amorphous InGaZnO4 surface with OH at an areal density of 6.9 nm⁻², C atom (bonded to 3 F and C; one of 2 alike) of intact adsorbed hexafluoroacetylacetone (enol), θ = 0.86 nm⁻² by r2SCAN on r2SCAN+rVV10 geometries (remark: one small patch, and a learned potential made the glass; the surface is metastable, as it has a lower form; at best metastable, as a reacted form is lower; a bond of the surface opens) => Bader atomic charge q(C) in the electronic ground state 1.84 e, Bader charge on C in the core-hole state, including the charge of the hole 0.91 e, Bader electrons gained by the adsorbate upon core-hole creation (overestimates the charge transfer) 0.18